First-principles data

crystal & theory & remark & distance to the nearest Cu atom at the step's foot [Å] & Bader net atomic charge at the bottom of the step [e] & unsigned Hirshfeld atomic spin moment at the foot of the step [Bohr magnetons] \\
\hline
a single Cu adatom at a close-packed step, with Co in every second site of its edge, of Cu(100) & PBEsol & the added element's arrangement is assumed & 2.38 & -0.02 & 0.01 \\